Computed values

amorphous InGaZnO4 with 6.9 OH per nm², Mg atom (in HMgO; bonded to O, and to 3 O of the surface) of the adsorbed product of the step O-Mg(C5H5)* + H2O → O-Mg(OH)* + CpH (earlier: MgCp2 binds at O-H and loses Cp as CpH), coverage 0.86 per nm² by HSE06 ΔSCF on r²SCAN+rVV10 geometries (remark: not checked against measurements; one small patch, and a learned potential made the glass; the surface is metastable, as it has a lower form; the product may have lower forms) -> core-level Mg 2p3/2 binding-energy shift (relative to Mg bonded to 10 C in gaseous MgCp2) -0.79 eV
β-carborundum, Zn replacing Si, [defect] = 1×10²⁰ cm⁻³, q = -2, ignoring scattering from mobile carriers by PBEsol (partly with r²SCAN force constants) + T-matrix and Boltzmann transport (remark: the same calculation in r2SCAN missed its lab check on dopants that give free carriers; the defect's scattering is probably a little low) -> average rate of phonon scattering by defects at 2 THz from bond-stiffness changes alone 0.043 ns⁻¹, average rate of phonon scattering by defects at 3 THz from bond-stiffness changes alone 0.22 ns⁻¹, average rate of phonon scattering by defects at 4 THz from bond-stiffness changes alone 0.89 ns⁻¹, average rate of phonon scattering by defects at 6 THz from bond-stiffness changes alone 15 ns⁻¹, average rate of phonon scattering by defects at 8 THz from bond-stiffness changes alone 110 ns⁻¹, average rate of phonon scattering by defects at 12 THz from bond-stiffness changes alone 75 ns⁻¹
a-In-Zn-O (cation ratio In:Zn = 1:1), O atom (bonded to 1 In and 3 Zn at 1.98 to 2.15 Å), quenched structure 2, no defects by r²SCAN with semicore states (remark: such values missed their lab check; a learned potential made the glass) -> ¹⁷O quadrupole coupling C_Q (eQV_zz/h) 1.94 MHz
Al-terminated CsCl-type NiAl(111) with 15.6 O atoms per nm², deposited at random and annealed, configurational average (2 samples), supercell area A = 128 Å² by PBEsol + Boltzmann transport (remark: the same calculation in r2SCAN missed its lab check on pure metals) -> diffusivity of surface scattering, 1 - p (0 if perfectly specular) 0.819, excess resistivity × film thickness per surface, thick-film limit 12.82 μΩ cm nm
amorphous HfO2 film surface with an areal OH density of 6.7/nm², reaction [C4H9S]* + Hf(MeCp)2Me2 → Me* + [C4H9S]Hf(MeCp)2Me (Hf(MeCp)2Me2 = dimethylbis(methylcyclopentadienyl)hafnium) at a full inhibitor layer of butanethiol (bound by BuSH + OH* → C4H9S* + H2O; 3.3 per nm²), 1.19 nm² of surface per supercell by r²SCAN+rVV10 (remark: not checked against measurements; in the adsorbed product the ligand only bridges to the surface; one patch of a glass that a learned potential made) -> reaction energy to the adsorbed products, relative to the separated reactants 0.51 eV
gas-phase fragmentation of the Re(O)H⁻ anion to ReH⁻ and atomic oxygen by ωB97M-V//ωB97X-D3(BJ) (remark: not checked against measurements; includes a large, rough spin-orbit shift) -> dissociation energy D_0 6.80 eV
CH2C(CH2)NCHC adsorbed on Ni-terminated δ-Ni2Si(100) (axes b < a < c) by rev-vdW-DF2 (remark: the surface itself rearranges) -> d_min(C–Si), adsorbate C to surface Si 1.88 Å, d_min(C–Ni), adsorbate C to surface Ni 1.96 Å, d_min(N–Si), adsorbate N to surface Si 1.89 Å, length of the longest C-C bond within the adsorbed species 1.48 Å, maximum C-N bond length within the adsorbate 1.44 Å
reaction AlH(acac)* → AlH* + acac* on Al-terminated RuAl(100), acac: acetylacetonate by r²SCAN+rVV10//rev-vdW-DF2 (remark: this method puts whole depositions too far uphill) -> surface reaction energy ΔE, each adsorbate in its own cell 1.73 eV